The reaction O-H* + HfCpCl3 → O-HfCl3* + CpH (HfCpCl3 = trichloro(cyclopentadienyl)hafnium) on a-SiO₂ with a surface OH coverage of 4.1 per nm² (1.45 nm² surface unit cell, gas-phase pressure of 10 Pa) was studied in transition-state theory on HSE06-D3(BJ)//r²SCAN+rVV10 (remark: r2SCAN+rVV10 missed its lab check on sticking probabilities; one patch of a glass that a learned potential made; the adsorbed and transition states count from slightly different forms of the surface; the reference surface relaxed to a lower form; the slab has a lower form; with estimated vibrations), where its log10 of the forward rate constant from the adsorbed state (s⁻¹) at 250 °C equals 2.0. Within LAK on r²SCAN geometries, a Ga atom (neighbours O at 1.81, 1.91 and 1.92 Å; nearest metal Zn at 2.75 Å; 1.82 Å from the defect) with the most spin in its sphere at an O vacancy (charge +1; the missing O was bonded to 2 Ga and 1 Zn; nearest metals Ga at 1.8 Å, Ga at 1.8 Å, Zn at 2.1 Å, Zn at 2.9 Å and Zn at 3.6 Å) in amorphous InGaZnO4 of low density (5.24 g/cm³) (remark: not checked against measurements; a learned potential made the glass; the structure isn't a minimum in HSE06; the isotropic part lacks core polarization; this form is never the stable one in HSE06) is found to have a ⁶⁹Ga isotropic hyperfine coupling constant of 2589 MHz, a smallest-magnitude principal component of the ⁶⁹Ga HFC tensor of 2508 MHz, a ⁶⁹Ga hyperfine tensor eigenvalue of second-largest magnitude of 2509 MHz and a principal ⁶⁹Ga hyperfine coupling constant of largest magnitude of 2751 MHz.